Computed values

With r2SCAN+rVV10//rev-vdW-DF2, we obtain for the surface reaction CH₂CCHCCH_ads → CH₂CCHC_ads + CH_ads at the Ni/Si-terminated (111) surface of NiSi (remark: not checked against measurements) an energy change of the surface reaction, each species adsorbed on its own of 0.38 eV.

Calculations on the etch step (*N)2(*NH)SiF + COF2(g) → (*N)2SiF2 + *NH(COF) (COF2 breaking the Si-N back bond (to *NH)) on β-Si₃N₄(0001) with a NH₂ coverage of 6.0 nm⁻² and a NH coverage of 6.0 nm⁻² (periodic surface cell, 1.50 nm² in area) with transition-state theory on rev-vdW-DF2//r2SCAN+rVV10 (remark: r2SCAN+rVV10 missed its lab check on barriers) yield a lg(r/s⁻¹) per free surface site at 25 °C, starting from the gas at a pressure of 1 Torr of -37.7, a lg(r/s⁻¹) per free surface site at 250 °C, starting from the gas at a pressure of 1 Torr of -21.6, a lg(r/s⁻¹) per free surface site at 600 °C, starting from the gas at a pressure of 1 Torr of -12.9, a log10 of the rate constant (s⁻¹) from the adsorbed state at 25 °C of -31.1, a log10 of the rate constant (s⁻¹) from the adsorbed state at 250 °C of -13.4 and a log10 of the rate constant (s⁻¹) from the adsorbed state at 600 °C of -4.0.

Calculations on the Σ61 (954)[-111] symmetric tilt grain boundary in bcc W with r2SCAN + Landauer transport (remark: this method missed its lab check; may not be converged) yield an ASR (area-specific resistance) of 1.15 fΩ m², an average electron reflection coefficient of 49.0 % and an areal Landauer conductance of 0.4261 ×10¹⁵ S/m².

With r2SCAN + a Boltzmann size-effect model, we obtain for hexagonal PtPb ((0001) single crystal, in-plane transport perpendicular to [112̄0], fully diffuse surface scattering (p = 0)) (remark: not checked against measurements; its bulk resistivity comes from a calculation that missed its lab check) an electrical resistivity at T = 295 K for a square cross-section interconnect line with 5 nm width of 30.7 micro-ohm cm, an electrical resistivity at T = 295 K for a square cross-section interconnect line with 10 nm width of 22.1 micro-ohm cm and an electrical resistivity at T = 295 K for a square cross-section interconnect line with 20 nm width of 17.7 micro-ohm cm.

With rev-vdW-DF2 + harmonic transition-state theory, we obtain for H diffusion toward the bulk at the Sc-terminated ScSi(010) surface (axes c < a < b, 1.7 H atoms/nm², from its most stable site on the surface to that up to 2.15 Å deep, no tunneling) (remark: not checked against measurements) a log10 k (k in s⁻¹) at 200 °C of -1.7, a log10 k (k in s⁻¹) at 300 °C of 0.8 and a log10 k (k in s⁻¹) at 400 °C of 2.6.

With r2SCAN on r2SCAN+rVV10 geometries, we obtain for a free-standing (-101) film of 8 cation layers cut from monoclinic (P21/c) Hf0.5Zr0.5O2 (Hf and Zr in alternate planes, with 3 × (O added as a peroxide) on each face per 35 Å² cell) (remark: not checked against measurements) an E_surf (mean of both faces, relative to the crystal and free O2 at 0 K) of 2.20 J m⁻², a ΔE vs. bulk m-phase (P21/c) and free O₂ at 0 K of 602.2 meV per cation, a ΔE per O added as peroxide (from bare film + O₂, ΔE < 0 favourable) of 0.492 eV and an absolute vacuum-level difference between the two surfaces of 0.00 eV.

Calculations on an O atom (bonded to 3 Ga; 3.65 Å from the defect) at interstitial H (charge -1; as a hydroxyl; nearest metals Ga at 2.4 Å, Zn at 2.6 Å, In at 2.8 Å, In at 2.9 Å and Ga at 3.2 Å) in a-In–Ga–Zn–O with cation ratio In:Ga:Zn = 1:4:1 with r2SCAN (remark: such values missed their lab check; a learned potential made the glass; metals trap two of the electrons, and in HSE06 such forms are almost never as stable as charge +1) yield a C_Q(¹⁷O) of 3.91 MHz and an asymmetry parameter η of the electric field gradient tensor of 0.57.

With optB88-vdW//r2SCAN+rVV10, we obtain for the reaction O-H* + MoCl5 → O-MoCl4* + HCl at a full inhibitor layer of phenylphosphonic acid (bound by PhPO3H2 + OH* → PC6H6O3* + H2O; 3.4 per nm²), less one molecule per cell, on amorphous SiO₂ with 4.1 OH/nm² (1.45 nm² of surface per supercell) (remark: not checked against measurements; one patch of a glass that a learned potential made; the slab has a lower form) an energy of the separated products relative to the separated reactants of 0.02 eV.

Calculations on Cl_O in low-density a-InGaZnO₄ (4.75 g/cm³) with HSE06 (relaxed in HSE06) (remark: a learned potential made the glass; not checked against measurements; some of its traps are shallow in r2SCAN, and may ionise in a larger cell) yield a standard deviation of the ε(+1/-1) transition level across defect sites of 0.21 eV.

Calculations on Lu₂Ni₁₂As₇ [P6̄] (r2SCAN-relaxed structure) with LAK yield a resistivity–mean free path product for transport along a, constant-λ approximation of 52.6 ×10⁻¹⁶ Ω m², a ρ₀λ product along c (constant mean free path approximation) of 13.9 ×10⁻¹⁶ Ω m² and a resistivity scaling figure of merit ρλ (constant-λ approximation, from orientation-averaged σ) of 27.3 ×10⁻¹⁶ Ω m².

Calculations on an ordered monolayer of the amine C10H6F17N (R-NH2 → RNH2*, R = 1H,1H,2H,2H-perfluorodecyl) on clean copper (111) surface (3.64 molecules/nm², 2 per cell) with rev-vdW-DF2 (remark: this kind of calculation missed its lab check; such changes were mostly too negative) yield a coating-induced work function change of -1.36 eV.

With transition-state theory on r2SCAN-D4//PBE0-D3(BJ), we obtain for the gas-phase reaction Hf(vinyl)Cl3 → HfHCl3 + C2H2 (remark: not checked against measurements; the saddle lies below the separated products) a log10[k∞(200 °C)/s⁻¹] of -7.1, a log10[k∞(300 °C)/s⁻¹] of -3.5 and a log10[k∞(400 °C)/s⁻¹] of -1.0.

Calculations on the gas-phase dissociation SnMe2(NH2)⁺ → SnMe(NH2)⁺ + CH3 with ωB97M-V//ωB97X-D3(BJ) (remark: not checked against measurements) yield a D(0 K) of 3.06 eV.

Calculations on CH₂C(a) → CH₂(a) + C(a) on the nickel (111) surface with harmonic transition-state theory on rev-vdW-DF2 (remark: this method missed its lab check on barriers) yield a log10 k_fwd (s⁻¹) at 200 °C of -3.3, a log10 k_fwd (s⁻¹) at 300 °C of -0.4, a log10 k_fwd (s⁻¹) at 400 °C of 1.6 and a log10 of the reverse reaction rate per site in s⁻¹ at unit coverages and 300 °C of 5.8.

With r2SCAN on HSE06 geometries, we obtain for the point defect N_Al in AlN (charge +3, spin 1/2, about Cs symmetry, nucleus: Al with 4 N at 1.88 to 1.91 Å, 3.37 Å from the atom with the most spin) (remark: the isotropic part lacks core polarization) a ²⁷Al isotropic hyperfine coupling constant of 0.58 MHz and a ²⁷Al dipolar hyperfine coupling b (A∥ = a_iso + 2b) of 0.62 MHz.

With r2SCAN+rVV10, we obtain for the reaction Si-C + NH3 → Si-NH2 + H-C of one molecule with one Si-C bond in a-SiC:H (42 at.% H, Si₄₀C₄₄H₆₀) (at one 1.9 Å bond picked as typical, with the attacked Si bonded to 4 C, and the leaving C to 2 H and 2 Si at angles of 106°, 108° and 109° to the bond, with the molecule beside it, before it reacts) (remark: the glass is a bond-switching model) a Si(attacked)–C(leaving) distance of 1.90 Å, a distance between the attacked Si and the N of the molecule of 5.65 Å, a distance between the attacking molecule's nitrogen and the transferring hydrogen of 1.02 Å and a distance between the leaving C and the transferred H of 6.37 Å.

With PBEsol, we obtain for Al-vacancy-assisted migration of Al-site Si in AlAs (path: the lowest for long-range travel, charge -2) (remark: not checked against measurements) a lowest principal value of the elastic dipole difference, saddle point minus orientation-averaged ground state (positive = expansive) of -3.5 eV, a ΔP2 (ΔP1 ≤ ΔP2 ≤ ΔP3), principal values of the saddle-point elastic dipole minus the orientation-averaged ground-state dipole, positive = expansive of -2.7 eV and a highest principal value of the activation elastic dipole tensor (saddle point minus orientation-averaged ground state, positive for expansion) of 3.4 eV.

Calculations on 2-atom Ir nanocluster on adsorbate-free beta-Mo₂N(001) (lowest-energy structure found, unreacted with the surface) with RPBE (remark: the same calculation in r2SCAN+rVV10 missed its lab check; rests on an intact structure that is metastable against reacting with the surface) yield an average adatom–adatom binding energy per atom of the cluster, isolated-adatom reference (positive = attractive) of -0.50 eV, a ΔE for detaching one adatom to infinite separation on the surface of -1.00 eV, a formation energy per atom relative to the bulk metal of 1.37 eV and a mean adsorption energy per atom relative to free atoms (positive = exothermic) of 5.16 eV.

With r2SCAN, we obtain for heavily silicon-doped In₂O₃ (Ia-3) with 6.25% indium-site substitution (1.9×10²¹ cm⁻³) (periodic array of neutral dopants, site beside 6 O, at the undoped r2SCAN lattice, site symmetry -3) (remark: not checked against measurements; another form is close in energy, and other methods may prefer it) a SOC-induced change in EF − E_CBM (undoped host, rigid-band approximation, same electron concentration) of -0.002 eV.

Calculations on an isolated neutral Se–Mo atom pair (lowest electronic state found, relative to the separated-atom limit) with scalar-relativistic MP2 (remark: not checked against measurements) yield a V(r = 0.45 Å) of 3032.3 eV, a V(r = 0.5 Å) of 2199.6 eV, a V(r = 0.6 Å) of 1163.2 eV, a V(r = 0.7 Å) of 669.5 eV, a V(r = 0.8 Å) of 412.2 eV and a V(r = 0.9 Å) of 262.8 eV.

Calculations on the displacement of one H₂O from aqueous [Fe(H₂O)₆]³⁺ by C₂H₆O₇P₂²⁻ to form [Fe(C₂H₇O₇P₂)(OH)(H₂O)₄]⁺ (ligand, in any protonation state: 1-hydroxyethane-1,1-diphosphonate) with LC-ωPBE-D3(BJ)/SMD//B3LYP-D4 with no outer waters (remark: the same calculation in ωB97M-V/SMD missed its lab check; the method's mean absolute error on like measurements is 8.8 log units) yield a log K for binding at 25 °C of 24.7.

With PBEsol ΔSCF on r2SCAN geometries, we obtain for Va_C-Va_C in 4H-SiC (4H polytype, charge -2, on the C site with 4 Si at 1.89 Å, atom: Si with 2 C at 2.15 to 2.25 Å and 3 Si at 2.33 to 2.42 Å, 1.0 Å from the defect) (remark: such values missed their lab check; the frozen core may make Si's shifts 10 to 20% too large; less sure, as charge may have moved towards the hole) a Si 2p BE shift referenced to the same crystallographic site in the pristine host of -1.84 eV and a Si 2p core-level shift with respect to the site-averaged pristine bulk value of -1.82 eV.

With transition-state theory on PBEsol with r2SCAN+rVV10's prefactor, we obtain for a single Cu adatom on Ru(0001) with Ni in a quarter of its top layer (remark: not checked against measurements; the added element's arrangement is assumed) a hop frequency per pathway in the easiest direction at 25 °C of 6.4e+09 s⁻¹, a hop frequency per pathway in the easiest direction at 100 °C of 2e+10 s⁻¹ and a hop frequency per pathway in the easiest direction at 250 °C of 7.7e+10 s⁻¹.

With optB88-vdW//rev-vdW-DF2, we obtain for the reaction RhCp(CO)2* → Rh(cyclo[CCHCHCHCH])(CO)2* + H* on Al/Rh-terminated RhAl(110) (remark: this method puts whole depositions too far uphill) an energy change of the surface reaction, each species adsorbed on its own of 0.01 eV.